DFT results

| Crystal | System | Theory | Remark | Result |
|---|---|---|---|---|
| an O vacancy near the interface of amorphous HfO2 on monolayer MoS2 | 5.2 Å into the amorphous HfO2 from interface 1, at a site bonded to 4 Hf | TASK | one site in one model; one charge is only metastable; the same calculation in HSE06 missed its lab check | (+1/0) charge transition level above the VBM of monolayer MoS2 2.64 eV |
| S vacancy near the interface of amorphous SiO2 on single-layer MoS2 | 1.5 Å into the monolayer MoS2 from interface 2, at a site bonded to 3 Mo | r²SCAN+rVV10 | one site in one model; one charge is only metastable; a nearby site is lower; the defect moves or rebonds away from this site; not converged with the cell's size; a broken-symmetry spin state; the same calculation in HSE06 missed its lab check | (-1/-2) charge transition level above the VBM of monolayer MoS2 1.81 eV |